DFT-PBEsol predicts that a (010) slab of nickel trialuminide (NiAl$_{3}$) (#11) (8.6 Å slab) has a surface energy σ of 1.3 J/m².
DFT-PBE gives a (100) slab of FeSbAs (#31) (6.1 Å slab) (remark: doubtful) a surface energy σ of 1.1 J/m².
MACE-MPA-0 (machine-learned potential) gives the (11-20) surface of In4GaSb5 (R3m) (9.3 Å film) a surface energy σ of 0.4 J/m².
CHGNet 0.3.0 (machine-learned potential) predicts that a (100) slab of ordered PtGe$_{0.5}$Si$_{0.5}$ (#31) (3.7 Å slab) has a surface energy σ of 0.8 J/m².
DFT (LDA) predicts that a (11-20) slab of WMo$_{2}$C$_{3}$ (#187) (5.8 Å slab) has a surface energy σ of 4.1 J/m².
DFT-PBEsol predicts that the (11-20) surface of Ga2AuBi3 (P6/mmm) (10.9 Å film) has a surface energy σ of 0.3 J/m².
PET-OMat-S (machine-learned potential) gives a (11-20) slab of ordered Sc$_{0.5}$Ga$_{0.5}$N (#156) (5.1 Å slab) a surface energy σ of 1.4 J/m².
DFT-PBEsol gives a (001) slab of W$_{2}$MoSi$_{6}$ (#21) (19.8 Å slab) a surface energy σ of 2.2 J/m².
DFT-PBEsol gives a (100) slab of Te$_{5}$Se (#5) (17.6 Å slab) a surface energy σ of 0.5 J/m².
PET-OMat-S (machine-learned potential) predicts that a (001) slab of Ba$_{2}$MnO$_{3}$ (#15) (19.0 Å slab) (remark: not the ground state) has a surface energy σ of 0.6 J/m².
AM05 predicts that the (010) surface of monoclinic HfO2 (P21/c) (10.4 Å film) (remark: doubtful: it includes the strain energy of another functional's geometry) has a surface energy σ of 2.6 J/m².
PET-OMat-S (machine-learned potential) predicts that a (110) slab of Li$_{2}$AuSn (#216) (9.1 Å slab) has a surface energy σ of 0.6 J/m².
PBE+D3(BJ) predicts that a (100) slab of orthorhombic Ag$_{3}$Sn (4.9 Å slab) (remark: doubtful: it includes the strain energy of another functional's geometry) has a surface energy σ of 1.1 J/m².
MACE-MPA-0 (machine-learned potential) predicts that a (101) slab of Ta$_{2}$Co (#140) (9.5 Å slab) has a surface energy σ of 2.6 J/m².
DFT-PBE predicts that a (010) slab of B$_{3}$AlP$_{2}$As$_{2}$ (#8) (6.8 Å slab) (remark: doubtful: it includes the strain energy of another functional's geometry) has a surface energy σ of 0.8 J/m².
DFT-PBEsol gives a (11-20) slab of ZnGaPS (#160) (5.7 Å slab) a surface energy σ of 0.7 J/m².
DFT-r2SCAN predicts that the (0001) surface of alpha-Ga2O3 (R-3c) (9.0 Å film) has a surface energy σ of 1.3 J/m².
DFT-r2SCAN predicts that the (001) surface of beta-SbO2 (C2/c) (9.1 Å film) (remark: doubtful: it includes the strain energy of another functional's geometry) has a surface energy σ of 1.4 J/m².
DFT-PBEsol predicts that a (010) slab of ordered W$_{0.75}$Mo$_{0.25}$ (#11) (4.4 Å slab) has a surface energy σ of 3.3 J/m².
DFT-r2SCAN gives the (0 1 0) face of orthorhombic Ta2MoCN2 (No. 38) (13.6 Å film) a surface energy σ of 3.5 J/m².
PW91 predicts that a (110) slab of YScN$_{2}$ (#123) (9.4 Å slab) (remark: doubtful: it includes the strain energy of another functional's geometry) has a surface energy σ of 0.9 J/m².
LAK gives the (100) surface of SiO2 (Pna21) (5.1 Å film) (remark: doubtful: it includes the strain energy of another functional's geometry) a surface energy σ of 0.9 J/m². In the lab, SiO2 (phase not stated) shows a mean surface energy of 0.3 J/m².
PET-OMat-S (machine-learned potential) predicts that a (010) slab of CoNiCu (#44) (3.5 Å slab) has a surface energy σ of 2.1 J/m².
DFT-PBEsol gives a (001) slab of ordered Hf$_{0.2}$Zr$_{0.8}$N (#87) (9.1 Å slab) a surface energy σ of 1.7 J/m².